Computed values

compound & symmetry & system & measured & theory & remark & result \\
\hline
ordered Ge$_{0.25}$Si$_{0.75}$O$_2$ & Cmmm & P at the O position (PO) (site 1 of 3), 1-in-16 replacement & - & LDA & doubtful & calculated largest gap near E$_F$ 0.782 eV \\
yttrium orthotantalate & I-4m2 & - & YTaO4 (phase not stated): optical gap 5.1 eV (absorbance spectrum) & LDA & - & calculated largest gap near E$_F$ 2.453 eV; calculated HOMO-LUMO gap 2.453 eV \\
PbSiC2 & P3m1 & - & - & PBE0@PBE & - & calculated largest gap near E$_F$ 1.697 eV; calculated HOMO-LUMO gap 1.697 eV \\
MgZn4Se3Te2 & Cm & - & - & HSE06@PBE & - & calculated largest gap near E$_F$ 2.055 eV; calculated HOMO-LUMO gap 2.055 eV \\